Calculated properties

## breakup of surface-bound Ru(CH2CHCHCH2)(CO)3 into adsorbed Ru(CH2CHCHCH2)(CO)2 and CO fragments on the (0001) face of ruthenium already carrying 1.9 CH2CHCHCH2 per square nanometer, surface cell area 1.59 nm²
harmonic transition-state theory on r²SCAN+rVV10//rev-vdW-DF2 results
remark: the same calculation in rev-vdW-DF2 missed its lab check on clean surfaces' barriers; may be too fast, as any rise to the separated fragments isn't counted
log10 of the reaction probability per collision from the gas (300 °C, if the layer doesn't block it): 0.0